First-principles data

PET-MAD-S 1.6+D3(BJ) (machine-learned potential) run on CaIrO3-type magnesium metagermanate, (010) biaxial strain, ε = +2% finished: energy difference ΔE with respect to the unstrained lattice = 10.28 meV/atom, direction-averaged in-plane stress σip (positive for tension) = 8.850 GPa